Simulation summary

Al2 Cr1 Zn1 in #123 | r2SCAN | μ_0M 0.59 T | spin polarization at the Fermi level 10 %
Ni1 Sb2 Ti5 in #140 | r2SCAN | μ_0M 0.21 T | spin polarization at the Fermi level -30 %
Co2 Fe2 Ni5 in #12 | r2SCAN | μ_0M 1.56 T | spin polarization at the Fermi level -65 %
Fe5 Pt1 Ti6 in #65 | r2SCAN | μ_0M 0.18 T | spin polarization at the Fermi level -5 %
Cu1 Zr1 in #8 | r2SCAN | μ_0M 0.029 T | spin polarization at the Fermi level 11 %
In1 O1 Sn1 Y4 in #63 | r2SCAN | μ_0M 0.053 T | spin polarization at the Fermi level 70 %
Br8 H2 K1 Re1 in #2 | r2SCAN+rVV10 | μ_0M 0.067 T
Al2 Am1 O6 Pu1 in #8 | r2SCAN | μ_0M 1.21 T | spin polarization at the Fermi level 100 %
Fe2 O9 Sr3 Y1 in #164 | r2SCAN+U | μ_0M 0.43 T | spin polarization at the Fermi level 100 %
C2 Mn17 Y2 in #1 | r2SCAN | μ_0M 0.12 T | spin polarization at the Fermi level 1 %
Cl6 Li1 Nb1 Tl1 in #163 | r2SCAN+rVV10 | μ_0M 0.048 T
V11 W2 in #166 | r2SCAN | μ_0M 0.023 T | spin polarization at the Fermi level 0.0 %
YZrCo2Al in Imm2 | r2SCAN | μ_0M 0.14 T | spin polarization at the Fermi level -5 %
Co3 Ga1 Ti2 in #164 | r2SCAN | μ_0M 0.31 T | spin polarization at the Fermi level 100 %
Cl6 Cs1 In2 V1 in #14 | r2SCAN+U+rVV10 | μ_0M 0.081 T
Ce1 P1 Se1 in #12 | r2SCAN | μ_0M 0.16 T | spin polarization at the Fermi level 80 %
F6 Tl2 V1 in #12 | r2SCAN+U | μ_0M 0.081 T
Ni2 Ru1 in #12 | r2SCAN | μ_0M 0.43 T | spin polarization at the Fermi level -31 %
K2EuBe2F8 in R-3m | r2SCAN | μ_0M 0.48 T
Cd1 Cr2 S3 Se1 in #44 | r2SCAN | μ_0M 0.50 T
Ni1 O3 Y1 in #167 | r2SCAN+U | μ_0M 0.22 T | spin polarization at the Fermi level 100 %
Mn1 Mo1 Nb1 Ta1 in #216 | r2SCAN | μ_0M 0.12 T | spin polarization at the Fermi level -55 %
Li1 O2 Yb1 in #141 | r2SCAN | μ_0M 0.24 T
Fe1 O24 P6 Ta3 in #146 | r2SCAN+U | μ_0M 0.12 T